{"compound": "clean AlN(10-10) slab", "system": "surface Al atom (bonded to 3 N, and to I of the adsorbate; 0.1 Å below the adsorbate-free surface's top heavy atom) beside reacted SiH2I2 (split into H2ISi (on Al and N) and I (on Al)), coverage = 1.08/nm2", "method": "r²SCAN+rVV10", "remark": "other products may be lower", "minimum Al–N bond length [Å]": 1.76, "longest Al–N bond length [Å]": 1.88, "length of the Al-I bond to the adsorbed species [Å]": 2.66}
{"compound": "amorphous Ga2O3", "system": "O atom (bonded to 3 Ga; 2.81 Å from the defect) at an O vacancy (charge +2; the missing O was bonded to 3 Ga; nearest metals Ga at 2.4 Å, Ga at 2.7 Å, Ga at 2.8 Å, Ga at 3.0 Å and Ga at 3.0 Å)", "method": "LAK on r²SCAN geometries", "remark": "such values missed their lab check; a learned potential made the glass", "C_Q (e²qQ/h) of ¹⁷O [MHz]": 4.86}